ordered Sr<sub>1.5</sub>Ca<sub>1.5</sub>Zn (Pmma), 2 + 2 superlattice | LDA (remark: doubtful: it includes the strain energy of another functional's geometry) | ΔH<sub>f</sub>: 0.1 eV atom⁻¹
Li-Nb-Fe-Pb compound LiNbFePb (F-43m) | rSCAN (remark: doubtful: it includes the strain energy of another functional's geometry) | ΔH<sub>f</sub>: 0.1 eV atom⁻¹
Hf-Nb-Sn compound Hf<sub>3</sub>Nb<sub>3</sub>Sn<sub>2</sub> (R-3), 2 + 2 superlattice | PET-OMat-S (machine-learned potential) | ΔH<sub>f</sub>: -0.2 eV atom⁻¹
Ta<sub>2</sub>CSeTe, 2D sheet | OFR2 (remark: doubtful: it includes the strain energy of another functional's geometry) | ΔH<sub>f</sub>: -0.7 eV atom⁻¹